Q: What does r2SCAN meta-GGA give for MoN2Ti (Imm2, orthorhombic) (-2.4% biaxial strain in the (001) plane, other dimensions held)?
A: The strain-induced change in total energy is 34.23 meV/atom and the mean in-plane stress (negative in compression) is -24.12 GPa.

Q: What does PW91 give for antifluorite Na2S (-3% biaxial strain in the (110) plane)?
A: The strain-induced change in total energy is 9.206 meV/atom and the mean in-plane stress (negative in compression) is -1.947 GPa.

Q: What does DFT-LDA give for AsGa (-1.2% uniaxial strain along [110])?
A: The strain-induced change in total energy is 1.262 meV/atom and the uniaxial stress σ (positive in tension) is -1.469 GPa.

Task: estimate the GFN1-xTB (tight binding) result for wurtzite InN (P63mc) (+3.6% uniaxial strain along [11-20], other dimensions held).
Answer: strain-induced change in total energy 8.027 meV/atom and uniaxial stress σ (positive in tension) 4.006 GPa